Calculated properties

Formula; Case; Method; Remark; Activation free energy at 25 °C (largest rise from the reactants or any earlier minimum) [kJ mol⁻¹]
aqueous-phase oxidation of SiF3-H at the Si-H bond by the ClO⁻ anion; 3 further explicit waters, etchant at 1 mol/L, an alternative to the lowest path found, multistep oxidation; r2SCAN-D4/SMD//B3LYP-D4; "this method missed its lab check; rough, as a constrained structure stands in for a saddle; only the oxidant's O transfer was searched, and its Cl transfer may be much faster"; 28.3